DFT results

crystal  symmetry  theory  result
RhGeSe  P2₁  r2SCAN meta-GGA  electron density-of-states effective mass 1.2 m0; effective conduction band density of states (300 K) 3.4e+19 cm⁻³; E_CB2 − E_CB1 0.31 eV; hole effective mass 0.58 m0; effective hole mass for density of states calculations 1.2 m0; 300 K effective density of valence-band states N_V 3.4e+19 cm⁻³
Ag₄RhF₇  F4̄3m  r2SCAN meta-GGA  electron density-of-states effective mass 1.4 m0; effective conduction band density of states (300 K) 4e+19 cm⁻³; E_CB2 − E_CB1 1.98 eV; hole effective mass 17 m0; effective hole mass for density of states calculations 30 m0; 300 K effective density of valence-band states N_V 4.2e+21 cm⁻³
Mg₂FeNbO₆  R3  r2SCAN+U  electron density-of-states effective mass 21 m0; effective conduction band density of states (300 K) 2.4e+21 cm⁻³; E(next same-spin CB) − E(lowest CB) 0.01 eV; hole effective mass 4.3 m0; effective hole mass for density of states calculations 4.9 m0; 300 K effective density of valence-band states N_V 2.7e+20 cm⁻³
La₂CrSbO₇  Imma  r2SCAN+U  electron density-of-states effective mass 0.53 m0; effective conduction band density of states (300 K) 9.7e+18 cm⁻³; E(next same-spin CB) − E(lowest CB) 0.41 eV; energy separation to the opposite-spin conduction band minimum 0.10 eV; hole effective mass 2.0 m0; effective hole mass for density of states calculations 1.3 m0
Cu₂GaBSe₄  I4̄  r2SCAN meta-GGA  electron density-of-states effective mass 0.14 m0; effective conduction band density of states (300 K) 1.3e+18 cm⁻³; E_CB2 − E_CB1 0.66 eV; hole effective mass 0.80 m0; effective hole mass for density of states calculations 1.2 m0; 300 K effective density of valence-band states N_V 3.4e+19 cm⁻³
Na₃PbIn₃O₈  R3̄m  r2SCAN meta-GGA  electron density-of-states effective mass 0.34 m0; effective conduction band density of states (300 K) 4.9e+18 cm⁻³; E_CB2 − E_CB1 2.63 eV; hole effective mass 3.6 m0; effective hole mass for density of states calculations 9.6 m0; 300 K effective density of valence-band states N_V 7.5e+20 cm⁻³
RbHg2BSe4  I222  r2SCAN+rVV10  electron density-of-states effective mass 0.17 m0; effective conduction band density of states (300 K) 1.8e+18 cm⁻³; E_CB2 − E_CB1 3.22 eV; hole effective mass 1.3 m0; effective hole mass for density of states calculations 1.3 m0; 300 K effective density of valence-band states N_V 3.6e+19 cm⁻³
(N₂H₆)₂(N₂H₅)₂(P₆O₁₈)  P1̄  r2SCAN+rVV10  electron density-of-states effective mass 0.77 m0; effective conduction band density of states (300 K) 1.7e+19 cm⁻³; E_CB2 − E_CB1 1.41 eV; effective hole mass for density of states calculations 19 m0; 300 K effective density of valence-band states N_V 2.1e+21 cm⁻³; splitting of the top two valence bands 0.12 eV
BaBiIO6  P312  r2SCAN meta-GGA  electron density-of-states effective mass 4.0 m0; effective conduction band density of states (300 K) 2e+20 cm⁻³; E_CB2 − E_CB1 0.32 eV; hole effective mass 4.2 m0; effective hole mass for density of states calculations 5.4 m0; 300 K effective density of valence-band states N_V 3.1e+20 cm⁻³
Li4TcH6  C2/c  r2SCAN meta-GGA  electron density-of-states effective mass 2.5 m0; effective conduction band density of states (300 K) 9.8e+19 cm⁻³; E(next same-spin CB) − E(lowest CB) 0.29 eV; energy separation to the opposite-spin conduction band minimum 1.91 eV; hole effective mass 7.5 m0; effective hole mass for density of states calculations 6.9 m0
YBiWO₆  P3̄1c  r2SCAN meta-GGA  electron density-of-states effective mass 1.8 m0; effective conduction band density of states (300 K) 6.1e+19 cm⁻³; E_CB2 − E_CB1 0.57 eV; hole effective mass 0.57 m0; effective hole mass for density of states calculations 0.56 m0; 300 K effective density of valence-band states N_V 1e+19 cm⁻³
CsKPbBr₄  I4mm  r2SCAN+rVV10  electron density-of-states effective mass 0.93 m0; effective conduction band density of states (300 K) 2.3e+19 cm⁻³; E_CB2 − E_CB1 0.00 eV; hole effective mass 0.37 m0; effective hole mass for density of states calculations 1.1 m0; 300 K effective density of valence-band states N_V 2.8e+19 cm⁻³
Rb4AuBr3  Cmmm  r2SCAN+rVV10  electron density-of-states effective mass 1.3 m0; effective conduction band density of states (300 K) 3.8e+19 cm⁻³; E_CB2 − E_CB1 0.57 eV; hole effective mass 4.0 m0; effective hole mass for density of states calculations 7.4 m0; 300 K effective density of valence-band states N_V 5.1e+20 cm⁻³
Cs₂BaCdCl₆  Fm3̄m  r2SCAN+rVV10  electron density-of-states effective mass 0.42 m0; effective conduction band density of states (300 K) 6.8e+18 cm⁻³; E_CB2 − E_CB1 1.24 eV; hole effective mass 1.1 m0; effective hole mass for density of states calculations 8.7 m0; 300 K effective density of valence-band states N_V 6.4e+20 cm⁻³
Pb2TiO(AsO4)2  P21/c  r2SCAN meta-GGA  electron density-of-states effective mass 4.0 m0; effective conduction band density of states (300 K) 2e+20 cm⁻³; E_CB2 − E_CB1 0.00 eV; hole effective mass 2.8 m0; effective hole mass for density of states calculations 4.3 m0; 300 K effective density of valence-band states N_V 2.3e+20 cm⁻³
K₃Na₃CuBr₈  C2/m  r2SCAN+rVV10  electron density-of-states effective mass 4.4 m0; effective conduction band density of states (300 K) 2.4e+20 cm⁻³; E(next same-spin CB) − E(lowest CB) 3.24 eV; hole effective mass 5.2 m0; effective hole mass for density of states calculations 6.6 m0; 300 K effective density of valence-band states N_V 4.3e+20 cm⁻³